[PBEsol] TiHfCN (110) surface (P4/mmm, no. 123), d_slab = 4.4 Å: workfunction = 2.91 eV
[rMS-RPBEl] ytterbium iron germanide YbFe4Ge2 (P42/mnm, no. 136), (100) surface plane, d_slab = 7.1 Å: workfunction = 4.23 eV
[r2SCAN+D3(BJ)-ATM] In7GaSe5S3, Ge substituting for In (site 1 of 7) in a sheet, 1 in 14 (remark: doubtful): workfunction = 4.45 eV
[HISS] Mg2Ru2Sn, (100) film, about 10 Å thick (on the ordered crystal's own axes), with Zn for the outermost Mg (remark: doubtful: the cells may be in different spin or electronic states, so their differences needn't come from the stated change): workfunction = 4.22 eV